Simulation summary

A substitutional yttrium impurity at the aluminum site next to a missing nitrogen atom in aluminum nitride (charge 0, spin 1/2, about Cs symmetry, nucleus: N with 4 Al at 1.92 to 1.93 Å and 1 Y at 2.85 Å, 2.85 Å from the atom with the most spin) was studied in HSE06, where its smallest-magnitude principal value of the ¹⁴N hyperfine tensor equals 19.6 MHz, its ¹⁴N principal hyperfine coupling constant (middle by magnitude) equals 20.0 MHz, its principal ¹⁴N hyperfine coupling constant of largest magnitude equals 26.7 MHz and its core spin-polarisation contribution to the ¹⁴N Fermi contact term equals -1.74 MHz.

A substitutional carbon impurity at the nitrogen site next to a substitutional oxygen impurity at the nitrogen site in cubic boron nitride [F-43m] (charge +1, spin 1/2, about C1 symmetry, nucleus: N with 4 B at 1.54 to 1.59 Å, 2.6 Å from the atom with the most spin) was studied in HSE06, where its smallest-magnitude principal value of the ¹⁴N hyperfine tensor equals 1.52 MHz, its ¹⁴N principal hyperfine coupling constant (middle by magnitude) equals 1.54 MHz, its principal ¹⁴N hyperfine coupling constant of largest magnitude equals 12.1 MHz and its core spin-polarisation contribution to the ¹⁴N Fermi contact term equals -3.25 MHz.